Within DFT-r2SCAN, Rb2CuNi3F12 (rubidium copper nickel fluoride) in #166 is found to have a maximum spin magnetic moment on a single atom of 1.450 μ_B.

Hf2CN in #123 was studied in DFT-r2SCAN, where its ΔHf equals -1.58 eV atom⁻¹.

Within HSE06@PBE, AuCl (gold chloride) in #138 is found to have a calculated minimum vertical band gap of 2.838 eV.

Within PBE+U, FeTeO3F in #14 is found to have a ΔHf of -1.86 eV atom⁻¹.

Within SevenNet-l3i5 (machine-learned potential), ScTaO4 (scandium tantalum oxide) in #115 is found to have a volume per atom of 10.8 Å³/atom.

K3Mo2Cl9 (potassium molybdenum chloride) in #194 ((0001) biaxial strain, ε = +2.4%) was studied in MACE-MPA-0+D3(BJ) (machine-learned potential), where its ΔE vs. the undeformed cell equals 3.354 meV/atom and its average in-plane stress (σxx + σyy)/2 (tensile > 0) equals 0.797 GPa.

InGaN2 (indium gallium nitride) in #26 was studied in DFT-PBEsol, where its directional harmonic mean hole mass ⟨1/mh*⟩⁻¹ equals 0.179 m_0.

Within LAK, Al2GaBN4 in #6 is found to have an average electron effective mass of 0.34 m_0.

VWN2 (vanadium tungsten nitride) in #25 (uniaxially strained by -0.8% along [001]) was studied in DFT-PBE, where its volume per atom equals 9.5 Å³/atom.

Ga2InSb2As in #44 was studied in PET-OMat-S (machine-learned potential) (remark: without LO-TO splitting), where its top zone-centre optical mode equals 232 cm-1.

Within DFT-HSE06, MoTiTe4 (molybdenum titanium telluride) in #123 ((001) biaxial strain, ε = -1.5%) is found to have a maximum spin magnetic moment on a single atom of 1.829 μ_B.

Within rigid-ion Morse (force field), GeSi3O8 in #5 ((001) biaxial strain, ε = -2.25%) is found to have a volume per atom of 13.7 Å³/atom.

Tl3TaSe4 (thallium tantalum selenide) in #217 was studied in r2SCAN+rVV10, where its volume per atom equals 30.6 Å³/atom.

A two-dimensional structure of MgCdCl4 (magnesium cadmium chloride) was studied in PW91, where its ionization energy equals 8.02 eV.

Within HSE06@PBE, B2CS in #156 is found to have a calculated minimum vertical band gap of 4.890 eV.

Within WC, AuCu3-type YTl3 in Pm-3m (remark: doubtful) is found to have an average band velocity magnitude at EF of 7.330 10⁵ m/s.